First-principles data

When trigonal barium calcium antimonide BaCa₂Sb₂ (P-3m1) is calculated with SCAN (remark: doubtful: it includes the strain energy of another functional's geometry), the enthalpy of formation is -1.2 eV/atom.
When orthorhombic In₂BiSbS₆ (Pmn2₁) is calculated with SOGGA, the enthalpy of formation is -0.5 eV/atom.
We ran HSE06 on monoclinic Mg₄GeSe₃S₂ (Cm) and found that its enthalpy of formation is -1.2 eV/atom.
We ran HSE06 on B2 CdO (remark: doubtful: it includes the strain energy of another functional's geometry) and found that its enthalpy of formation is -0.6 eV/atom. Experimentally, CdO (cubic, Fm-3m) has a formation enthalpy of -258.4 kJ/mol (298 K).
We ran LDA on tetragonal LaAg₂Sn₂ intermetallic (I4/mmm) and found that its enthalpy of formation is -0.5 eV/atom.
We ran r2SCAN on cubic Co₃NiMn₄ intermetallic (Im-3m) and found that its enthalpy of formation is -0.2 eV/atom.
When tetragonal GaAlPSb (P-4m2) is calculated with r2SCAN, the enthalpy of formation is -0.4 eV/atom.
We ran MACE-MPA-0 (machine-learned potential) on rhombohedral scandium indium sulfide ScInS₂ (R3m) and found that its enthalpy of formation is -1.3 eV/atom.
When NbNiGe (F-43m) is calculated with MACE-MPA-0 (machine-learned potential), the enthalpy of formation is -0.3 eV/atom.
When rhombohedral HgGa₄P₄S (R3m) is calculated with PET-MAD-S 1.6 (machine-learned potential), the enthalpy of formation is -0.5 eV/atom.
We ran HSE06 on trigonal SrMgCu₂Ga₂ intermetallic (P-3m1) and found that its enthalpy of formation is -0.3 eV/atom.
We ran vdW-DF-cx on Cd2GeSe4 (I-42m) (remark: doubtful: it includes the strain energy of another functional's geometry) and found that its enthalpy of formation is -0.4 eV/atom.
When rhombohedral In₂Al₅As₄Sb₃ (R3m) is calculated with N12, the enthalpy of formation is -0.1 eV/atom.
We ran r2SCAN+SOC on hexagonal calcium silver germanide CaAgGe (P6₃/mmc) and found that its enthalpy of formation is -0.5 eV/atom.
When Pt2CuAl (P4/mmm) is calculated with r2SCAN, the enthalpy of formation is -0.7 eV/atom.
When orthorhombic YNi₄Al intermetallic (Cmmm) is calculated with GAM, the enthalpy of formation is -0.4 eV/atom.
When Cs4Pt2S2TeSe (Cm) is calculated with r2SCAN, the enthalpy of formation is -1.1 eV/atom.
When monoclinic ordered Mg₀.₅Zn₀.₅S (Cm) is calculated with HSE06, the enthalpy of formation is -1.3 eV/atom.
We ran HSE06 on fluorite-type PtSn2 (Fm-3m) and found that its enthalpy of formation is -0.5 eV/atom.
When trigonal In₅AlAs₃Bi₃ (P3m1) is calculated with PET-MAD-S 1.6 (machine-learned potential), the enthalpy of formation is -0.2 eV/atom.
We ran rVV10 on monoclinic lithium sulfide LiS₈ (C2/m) and found that its enthalpy of formation is -0.3 eV/atom.
We ran PBEsol on Ca2PdAu (Amm2) and found that its enthalpy of formation is -0.7 eV/atom.
We ran SCAN+rVV10 on monoclinic ordered SiSe₀.₅S₁.₅ (P2₁) and found that its enthalpy of formation is -0.7 eV/atom.
When tetragonal ordered Ga₀.₂Al₀.₈As (I-4m2) is calculated with PBEsol, the enthalpy of formation is -0.4 eV/atom.
When Y2AgSn (Fm-3m) is calculated with vdW-DF-cx, the enthalpy of formation is -0.6 eV/atom.
When Ba2CuAgGe6 (Amm2) is calculated with HSE06, the enthalpy of formation is -0.3 eV/atom.
We ran PET-OMat-S (machine-learned potential) on cubic Co₂RuSn intermetallic (Fm-3m) and found that its enthalpy of formation is 0.2 eV/atom.
When rhombohedral indium gallium aluminum antimonide In₂GaAlSb₄ (R3m) is calculated with r2SCAN+SOC, the enthalpy of formation is -0.2 eV/atom.
When tetragonal beryllium indium aluminum telluride BeInAlTe₄ (I-4) is calculated with r2SCAN, the enthalpy of formation is -0.5 eV/atom.
When tetragonal Sr₂CuInO₃S (P4/nmm) is calculated with MACE-MPA-0 (machine-learned potential), the enthalpy of formation is -1.9 eV/atom.
When triclinic In₅SnBiSb₂Te (P1) is calculated with HSE06, the enthalpy of formation is -0.2 eV/atom.
When cubic Sc₂IrCo intermetallic (Fm-3m) is calculated with SCAN+rVV10, the enthalpy of formation is -0.9 eV/atom.